r2SCAN run on Ta4Ge2B3 (P63/mcm) finished: volume = 13 Å³/atom
r2SCAN+rVV10 run on NbS3 (P21/m), no spin finished: volume = 19 Å³/atom